Calculated properties

Calculations on Co$_{5}$Mn$_{3}$ in Pmm2 (+1.5% (001) biaxial strain) with PET-OMat-S (machine-learned potential) yield an energy relative to the unstrained cell of 3.508 meV/atom and a mean in-plane stress, positive in tension of 3.211 GPa.
Calculations on WTeO$_{6}$ in P6/mmm (-1.2% (11-20) biaxial strain) with r2SCAN yield an energy relative to the unstrained cell of 6.854 meV/atom and a mean in-plane stress, positive in tension of -6.167 GPa.